DFT results

Nb-Pd-Au compound Nb5Pd4Au [P4/mmm, #123] / r2SCAN+SOC / near-Fermi-level density of states (DOS, window half-width ≈ 0.2 eV): 0.766 states/eV per atom
Ba-Pt-Al compound BaPt4Al6 [P-6m2, #187], neutral vacancy on the Pt sublattice (8-fold site), 33-site supercell / SOGGA / near-Fermi-level density of states (DOS, window half-width ≈ 0.4 eV): 0.374 states/eV per atom
L12 CrPt3, Al dopant on a Cr site, site fraction 1/8 / BEEF-vdW (remark: doubtful: it includes the strain energy of another functional's geometry) / substitution energy E_sub: -1.59 eV
Ca-Mg-La compound CaMgLa2 [P4/mmm, #123] / GGA-PBEsol / Debye temperature (elastic): 193.7 K